With DFT-r2SCAN, we obtain for La<sub>5</sub>Pt<sub>6</sub> (No. 65) an average Bader volume of La of 21.5 Å³ and an average Bader volume of Pt of 27.5 Å³.
Calculations on V6C2N (P-31m) with DFT-r2SCAN yield an average interband ε₂ between 800 and 2500 nm of 39.
With DFT-r2SCAN, we obtain for LaPdPt<sub>2</sub>Si<sub>2</sub> (No. 164) an average Bader volume of La of 21.1 Å³, an average Bader volume of Pd of 15.2 Å³, an average Bader volume of Pt of 23.6 Å³ and an average Bader volume of Si of 12.5 Å³.
With DFT-r2SCAN, we obtain for K4Li2TiGe4O13 (P4nc) a distance to the convex hull of 0.0 meV/atom, a cohesive energy (E<sub>coh</sub>) of 4.84 eV/atom and a mass density of 3.43 g/cm3.
Calculations on NaAgMn<sub>2</sub>Cl<sub>6</sub> (No. 146) with r²SCAN+U yield a Mn–Cl nearest-neighbor distance of 2.51 Å, an Ag–Cl nearest-neighbor distance of 2.64 Å and a Na–Cl nearest-neighbor distance of 2.71 Å.
Calculations on Ta<sub>3</sub>MoCo<sub>2</sub> (No. 42) with DFT-r2SCAN yield a cell volume per atom of 14.9 Å^3/atom.
Calculations on Sc<sub>12</sub>Co<sub>6</sub>Te (No. 204) with DFT-r2SCAN yield a cell volume per atom of 19.2 Å^3/atom.
Calculations on CaRhIrAs<sub>2</sub> (No. 119) with DFT-r2SCAN yield a 3d-projected local density of states at the Fermi level per eV per calcium atom of 0.32, a 4d-projected local density of states at the Fermi level per eV per rhodium atom of 0.36, a 5d-projected local density of states at the Fermi level per eV per iridium atom of 0.36, a 4s-projected local density of states at the Fermi level per eV per arsenic atom of 0.035 and a 4p-projected local density of states at the Fermi level per eV per arsenic atom of 0.28.